Computed values

Within HISS, H interstitial close to the Si(001)/Si3N4 interface (1.3 Å into the amorphous Si3N4 from interface 2, bonded to 1 N at charge +1, bonded to 1 Si at charge -1) (remark: one site in one model; a lower state of another sort isn't counted; the defect moves or rebonds away from this site; its depth differs with its charge; the same calculation in HSE06 missed its lab check) is found to have an effective correlation energy U (charge 0) of -3.13 eV. the Li–Tc pair (neutral atoms, isolated) (lowest electronic state found) was studied in scalar-relativistic r²SCAN, where its energy of the next electron configuration found above the lowest (0.35 Å apart) equals 0.61 eV, its energy of the next electron configuration found above the lowest (0.4 Å apart) equals 0.05 eV, its energy of the next electron configuration found above the lowest (0.45 Å apart) equals 0.40 eV, its energy of the next electron configuration found above the lowest (0.5 Å apart) equals 0.80 eV, its energy of the next electron configuration found above the lowest (0.6 Å apart) equals 0.97 eV and its energy of the next electron configuration found above the lowest (0.7 Å apart) equals 0.95 eV. Within r²SCAN+rVV10, a slab model of the tetragonal HfO2 (001) surface (P42/nmc, free-standing, 6 cation layers) (indexed on a 3.6 × 3.6 × 5.2 Å cell, with 2 × (O added as a peroxide) on each face per 25 Å² cell) (remark: not checked against measurements; it may have no barrier to the lower form; only metastable) is found to have a surface stress along the cell's 5.04 Å edge (positive if tensile) of 1.09 N/m, a surface stress perpendicular to the cell's 5.04 Å edge (positive if tensile) of 0.78 N/m and a magnitude of the shear surface stress along the cell's 5.04 Å edge of 4.86 N/m. Within ωB97M-V/C-PCM//B3LYP-D4, the aqueous oxidation of the Ge-Si bond of GeH(SiH3)F-SiH3 (a cluster model of SiGe) by HO2⁻ (3 further explicit waters, etchant at 1 mol/L, multistep oxidation) (remark: this method missed its lab check; no saddle was found, so a constrained structure stands in for it) is found to have a Gibbs energy of the first transition state relative to the separated reactants (Ge-O forms, 25 °C) of 18.2 kJ/mol. One impact of a neutral 25 eV He atom on pristine tungsten (100) surface (incident along the normal, on a line that passes 1.08 Å from W at the top and 1.44 Å from W 1.5 Å below the top, slab at 0 K, depths below the host's highest atom, negative above it) was studied in r²SCAN molecular dynamics (remark: one trajectory, not a mean), where its kinetic energy of the slab (at 0.4 fs) equals 0.00 eV, its kinetic energy of the slab (at 2.2 fs) equals 0.00 eV, its kinetic energy of the slab (at 4.1 fs) equals 0.00 eV, its kinetic energy of the slab (at 6 fs) equals 0.00 eV, its kinetic energy of the slab (at 8 fs) equals 0.01 eV and its kinetic energy of the slab (at 10.2 fs) equals 0.16 eV. Within r²SCAN+rVV10, one Ar atom in non-crystalline HfSiO4 (at one cell's lowest site, centred 3.32 Å from the nearest atom of the undisturbed glass, closest contact Ar to O 3.37 Å, at rest) (remark: a learned potential made the glass) is found to have a Bader charge of Ar of -0.01 e, a largest displacement of an atom of the glass of 0.05 Å and a strain energy of the glass of 0.00 eV. Within B2GP-PLYP-D3(BJ)//ωB97X-D3(BJ), the gas-phase DEA channel InBr3(py) + e⁻ → InBr3⁻ + py (py: pyridine) (remark: not checked against measurements) is found to have a thermochemical threshold energy at 0 K of -1.00 eV. The reaction Al-N + HBr → Al-Br + H-N of one molecule with one Al-N bond in non-crystalline AlN (at one 1.87 Å bond picked as typical, with the attacked Al bonded to 4 N, and the leaving N to 3 Al at angles of 110° and 114° to the bond) was studied in r²SCAN+rVV10 (remark: this method missed its lab check on reaction energies; a learned potential made the glass; other bonds change too; the search is unsure in glasses with a metal; the molecule falls apart with no barrier; the attacked bond doesn't fully break), where its reaction energy (from the free gas and the empty glass, negative if favourable) equals 3.39 eV. Within B3LYP-D4/C-PCM, the third transition state in the aqueous cleavage of the Si-O bond of Si(OSi(OH)3)2F-OSi(OH)3 (a cluster model of SiO2) by HF (3 further explicit waters, etchant at 1 mol/L, associative path; at this point: Si-O breaks) is found to have a Si-O distance (bond to the leaving group) of 2.170 Å and a magnitude of the imaginary frequency of 84 cm-1. An O atom (in CHO2; bonded to C, and to Zn of the surface) of reacted HCOOH (split into CHO2 (on In and Zn) and H (on O)) on pristine am-InGaZnO4 surface (coverage 0.86 per nm²) was studied in r²SCAN+rVV10 (remark: one small patch, and a learned potential made the glass; other products may be lower), where its bond length O-C equals 1.26 Å, its bond length O-Zn (to the surface) equals 2.01 Å and its height above the adsorbate-free surface's top heavy atom equals 0.0 Å. Within TASK on r²SCAN geometries, β-Ga2O3:Tl (C2/m) with [Tl] = 1.6×10²¹ cm⁻³ (4.17% of the Ga sites) (periodic array of neutral dopants, site beside 6 O, at the undoped r2SCAN lattice, site symmetry m, no spin-orbit coupling) (remark: the same calculation in HSE06 missed its lab check) is found to have a calculated change in the band gap on doping (between the host-like band edges) of -0.276 eV. The reaction Si4H10(g) → Si2H5* + Si2H5* (dissociative adsorption) at the two atoms of one dimer (bare Si and bare Si) on otherwise Cl-passivated Si(001)-2×1 surface (2.36 nm² cell) was studied in transition-state theory on HSE06-D3(BJ)//r²SCAN+rVV10 (remark: r2SCAN+rVV10 missed its lab check on barriers; a lower path may exist), where its log10 of the rate of crossing the barrier in s⁻¹ (from the gas at 1 Torr, per free site, 400 °C) equals 2.2, its log10 of the rate of crossing the barrier in s⁻¹ (from the gas at 1 Torr, per free site, 600 °C) equals 1.7, its log10 of the rate of crossing the barrier in s⁻¹ (from the gas at 1 Torr, per free site, 800 °C) equals 1.4, its log10 of the rate of crossing the barrier in s⁻¹ (from the gas at 1 Torr, per free site, 1000 °C) equals 1.2, its log10 of the rate constant of crossing the barrier in s⁻¹ (from the adsorbed state, 400 °C) equals 7.1 and its log10 of the rate constant of crossing the barrier in s⁻¹ (from the adsorbed state, 600 °C) equals 8.3. Within DFT-HSE06, a W interstitial (W_i) in alpha-Al2O3 (R-3c) (charge +1, spin 1/2, about Ci symmetry, nucleus: W with 6 O at 2.13 to 2.15 Å and 2 Al at 2.28 Å, part of the defect and with the most spin) (remark: transition-metal guests' couplings missed their lab check; much of the isotropic part may be the PAW potential's error; the PAW potential made test molecules' isotropic parts too large; the orbital term is left out, and may be large; the isotropic part lacks core polarization; in a test radical the isotropic part was over 25% off the all-electron value) is found to have a principal ¹⁸³W hyperfine value (smallest in size) of -143 MHz, a principal ¹⁸³W hyperfine value (middle in size) of -191 MHz and a principal ¹⁸³W hyperfine value (largest in size) of -225 MHz. Within DFT-r2SCAN, a B interstitial (B_i) in C (Fd-3m) (charge +1) is found to have a distance from B to C (the nearest C) of 1.32 Å, a stretching force constant between B and C (the nearest C) of 58.0 eV/Å², a distance from B to C (the 2nd to 3rd nearest C) of 1.46 Å and a stretching force constant between B and C (the 2nd to 3rd nearest C) of 30.2 eV/Å². Within ωB97X-D3(BJ), gaseous AlF2Cl (name: chlorodifluoroaluminium) is found to have a Hirshfeld charge on the Al atom of 0.75 e, a Hirshfeld charge on each F atom of -0.29 e and a Hirshfeld charge on the Cl atom of -0.17 e. C on Si's site next to O on N's site in beta-Si3N4 (P63/m) (in its lowest form at each charge) was studied in DD-r²SCAN (remark: its two charges lie on unlike sites or axes; not checked against measurements), where its transition level above valence band (0/-1) equals 4.60 eV, its pressure coefficient of the transition level's height above the valence band (0/-1) equals 12 meV/GPa and its pressure coefficient of the transition level's depth below the conduction band (0/-1) equals 2 meV/GPa. An In atom (bonded to 5 O; 3.74 Å from the defect) at interstitial H (charge -1; as H on metal; nearest metals Ga at 1.6 Å, In at 2.5 Å, Ga at 3.0 Å, Ga at 3.2 Å and Ga at 3.5 Å) in amorphous indium-gallium oxide (1:5 In:Ga) was studied in DFT-r2SCAN (remark: such values missed their lab check, which had only other elements; a learned potential made the glass; usually not the lowest form at this charge), where its quadrupole coupling C_Q of ¹¹⁵In equals 356 MHz and its field-gradient asymmetry η equals 0.33. Within rev-vdW-DF2//r²SCAN+rVV10, fluorine adatom on germanium (110) whose top-layer atoms each carry one hydrogen atom (coverage 0.74 per nm²) (remark: not checked against measurements; at best metastable, as a reacted form is lower in r2SCAN+rVV10; a bond of the surface opens) is found to have an adsorption energy (negative if bound) of -3.11 eV and an adsorption energy (against half a free F2 molecule) of -1.93 eV. Within optB88-vdW//r²SCAN+rVV10, the reaction O-H* + SnCl4 → O-SnCl3* + HCl on methylated amorphous SiO2 with 2.8 × 10¹⁴ Si-CH3/cm² and 1.4 × 10¹⁴ OH/cm² (SiOCH model) (1.45 nm² cell) (remark: r2SCAN+rVV10 missed its lab check on barriers; one patch of a glass that a learned potential made; the slab may have a lower form) is found to have an activation barrier (from the adsorbed state) of 0.77 eV and a transition-state energy (relative to the separated reactants) of 0.11 eV. A Si atom (bonded to N and 3 C) of intact adsorbed SiMe3(NMe2) on pristine ruthenium (0001) substrate (coverage 0.99 per nm²) was studied in r²SCAN ΔSCF on r²SCAN+rVV10 geometries (remark: its lab check passed, but had no case like this; the hole is probably overscreened in this small cell), where its core-level Si 2p3/2 binding energy (from the Fermi level, calibrated to one measured line) equals 101.15 eV. polar o-HfO2 with 6.25% of the cations replaced by Sm and 1.56% of the O sites left vacant as compensation (stress-free, one quasi-random Hf30Sm2O63 cell) was studied in DFT-HSE06 (remark: not checked against measurements; 4f levels left out), where its calculated band gap (counting any defect levels) equals 4.98 eV. the Σ77 (645)[11-2] symmetric tilt grain boundary in fcc Al was studied in DFT-PBEsol (remark: not checked against measurements), where its work of separation equals 1.62 J/m². Within r²SCAN+rVV10, the reaction Ga* + 3 Hhfac(g) → Ga vacancy holding 3 H + Ga(hfac)3(g) at a top Ga atom (originally bonded to 3 O) on β-Ga2O3 (010), clean surface (1.37 nm² cell) (remark: this method missed its lab check on which materials etch; the surface is metastable, as it has a lower form) is found to have an overall reaction energy per atom removed of -4.37 eV. Within RPBE ΔSCF on r²SCAN+rVV10 geometries, a surface O atom (bonded to Ir, and to C and Al of the adsorbate; 0.9 Å above the adsorbate-free surface's top heavy atom) beside reacted AlEt3 (split into C4H10Al (on Ir and O) and C2H5 (on O)) on p(2×2)-O/Ir(111) (0.25 ML, fcc hollow) (coverage 0.98 per nm²) (remark: its lab check passed, but had no case like this; other products may be lower) is found to have a core-level O 1s binding energy (from the Fermi level, calibrated to one measured line) of 531.08 eV.